## polar Pca2₁ phase of ZrO₂ with 3.12 cat.% Lu and 3.12 cat.% Nb, unstressed, one Zr₃₀LuNbO₆₄ special quasi-random structure, single-domain, long axis labelled 1, positive 3 along the polarization relative to the fluorite parent phase
DFT-r2SCAN results
remark: not checked against measurements
stiffness coefficient C44: 85 GPa
stiffness coefficient C55: 82 GPa
stiffness coefficient C66: 119 GPa

## the reaction Mo(EtCp)* → Mo(cyclo[C(CHCH3)CHCHCHCH])* + H* on Mo(110)
harmonic transition-state theory on RPBE//rev-vdW-DF2 results
log10 of the forward rate constant in s⁻¹ at 200 °C: 10.0
log10 of the forward rate constant in s⁻¹ at 300 °C: 10.5
log10 of the forward rate constant in s⁻¹ at 400 °C: 10.8
log10 of the backward rate constant in site⁻¹ s⁻¹ at 300 °C and unit coverages: 6.5

## Ru (0001), bare, reaction Mo(NtBu)2(NMe2)2 → C12H29MoN4* + H* (by C-H scission; Mo(NtBu)2(NMe2)2 = bis(tert-butylimido)bis(dimethylamido)molybdenum), cell footprint 1.57 nm², gas pressure set to 10 Pa
transition-state theory on r2SCAN+rVV10 results
remark: this method missed its lab check on sticking probabilities; with estimated vibrations
Arrhenius parameter E_a for the rate constant from the adsorbed state at 250 °C: 0.31 eV
log10 of the frequency factor for reaction of the adsorbed molecule in s⁻¹ at 250 °C: 14.0
log k (base 10, k in s⁻¹) for the surface reaction from the adsorbed state at 250 °C: 11.0
log10 of the rate constant of the reverse reaction in s⁻¹ at 250 °C: 3.3
base-10 logarithm of the reactive sticking coefficient, 250 °C: 0.0

## TiB₂(0001)/w-Al₀.₆₇Sc₀.₃₃N(0001)/TiB₂(0001) junction in short circuit with B termination of both electrodes, 8 cation planes thick, ordered alloy with zigzag chains of the rarer cation, AlB2-type TiB2 strained to fit the film, abrupt single-domain model, planes counted from the interface that the polarization points away from
r2SCAN+rVV10 results
remark: not checked against measurements; the electrode is strained by up to 6.8%; an electrode reconstructed
average cation charge from Bader analysis in cation layer 7: 2.23 e
average cation charge from Bader analysis in cation layer 8: 2.20 e

## the gas-phase dissociation Ta(NEt)F3⁻ → TaF3⁻ + NEt
ωB97M-V//ωB97X-D3(BJ) results
remark: not checked against measurements
fragmentation energy at 0 K: 5.58 eV

## aqueous [MoO2Cl(OH)2]²⁻, trigonal bipyramidal, doublet
ωB97M-V/SMD//B3LYP-D4 with 12 explicit outer waters results
total IAO charge of the explicit outer hydration shell: -0.50 e

## AlN(10-10), with one NH2 on each top Al and one H on each top N, band of the C-H stretch of CH2 bonded to C and N (the 3rd highest in wavenumber of 3 such; 4 modes per cell) at the reacting site after the step N-H* + Hf(NEtMe)4 → N-Hf(NEtMe)3* + HNEtMe, 0.9 nm² cell
DFT-PBEsol results
remark: the product may have lower forms
harmonic vibrational frequency (intensity-weighted average): 2815 cm⁻¹

## gas-phase reaction GeMe4 + H2S → GeMe3(SH) + CH4
transition-state theory on ωB97M(2)//PBE0-D3(BJ) results
remark: not checked against measurements; the barrier from the reactants' complex may be much higher
log10 k_eff (s⁻¹) per molecule at 100 Pa co-reactant pressure and 200 °C: -20.4
log10 k_eff (s⁻¹) per molecule at 100 Pa co-reactant pressure and 300 °C: -16.2
log10 k_eff (s⁻¹) per molecule at 100 Pa co-reactant pressure and 400 °C: -13.2

## near-interface Si dangling-bond defect in Al₂O₃/Si(001) (three Si neighbors) after substitution of N for the undercoordinated atom, 0.9 Å inside the Si from interface 1, where its top (001) surface meets Al₂O₃
DFT-HSE06 results
remark: one site in one model; one charge is only metastable; this method missed its lab check
Fermi energy relative to the Si VBM at which charge states 0 and -1 are equally stable: 1.77 eV
Fermi energy relative to the Si VBM at which charge states 0 and -2 are equally stable: 1.50 eV
Fermi energy relative to the Si VBM at which charge states -1 and -2 are equally stable: 1.23 eV

## wurtzite GaN with Ge on 18.8% of the cation sites and compensating vacancies on 6.25% of the cation sites, stress-free, one quasi-random Ga36Ge9N48 cell, uniform polarization reversal through the layered hexagonal structure
DFT-PBEsol results
remark: the same calculation in r2SCAN+rVV10 missed its lab check; real films switch at far lower fields
intrinsic coercive field from max. dE/dP along the path, forward switching: 36.6 MV/cm
ideal coercive field from the steepest point of the switching energy profile, backward: 35.9 MV/cm

## reaction HF + GeH(GeH₃)₂(SiH₃) → GeHF(GeH₃)(SiH₃) + GeH₄ in aqueous solution, 1 molar in pure water, molecules treated as undissociated, explicit solvent omitted
PBE0-D3(BJ)/SMD//B3LYP-D4 results
remark: checked against only a few measurements; the continuum hydrates HF too weakly
Gibbs free energy of reaction at 25 °C: 0.7 kJ mol⁻¹

## gas-phase dissociative electron attachment e⁻ + SbMe3 → SbMe2⁻ + CH3
PBE0-D3(BJ)//ωB97X-D3(BJ) results
remark: not checked against measurements
thermochemical threshold at 0 K: 1.68 eV

## amorphous WO3 with 4.1 OH per nm² (a model of tungsten's native oxide), tetrakis(dimethylamido)hafnium adsorbed on a full inhibitor layer of trimethoxy(propyl)silane (bound by Si(nPr)(OMe)3 + H* → SiC5H13O2* + CH4O; 2.0 per nm²), 1.46 nm² cell, gas at 10 Pa
transition-state theory on r2SCAN+rVV10 results
remark: not checked against measurements; its electronic state is in doubt; may be too low, as electrons probably enter the slab's coarsely sampled conduction band; one patch of a glass that a learned potential made; the adsorbed precursor has a lower state, perhaps behind a barrier; with estimated vibrations
log10 of the equilibrium site occupancy (fraction of sites) by the intact molecule at 250 °C, neglecting reactions: -15.3

## gas-phase dissociative electron attachment e⁻ + SnCl2(OMe) → SnCl(OMe) + Cl⁻
r2SCAN-D4//ωB97X-D3(BJ) results
remark: not checked against measurements
thermochemical threshold at 0 K: -1.58 eV

## non-crystalline SiO₂ with 4.1 surface OH groups per square nanometer, bis(tert-butylimido)bis(dimethylamido)molybdenum adsorbed on a full inhibitor layer of trimethoxy(propyl)silane (bound by Si(nPr)(OMe)3 + H* → SiC5H13O2* + CH4O; 2.8 per nm²), slab cell with a surface area of 1.45 nm²
rev-vdW-DF2//r2SCAN+rVV10 results
remark: not checked against measurements; one patch of a glass that a learned potential made; the slab has a lower form
E_ads of the molecule (negative = bound): -0.69 eV

## otherwise H-covered 4H-SiC(0001), reaction H(g) + CH3* → CH4(g) (abstraction by a radical) at a surface Si atom, a neighbouring Si bears H, 0.98 nm² cell
r2SCAN+rVV10 results
remark: not checked against measurements
adsorption energy of the reactant before it reacts (negative values mean binding): -0.03 eV
reaction energy ΔE, separated reactants → separated products: -0.93 eV
energy of the adsorbed products relative to the separated reactants, before desorption: -1.03 eV
product desorption energy: 0.10 eV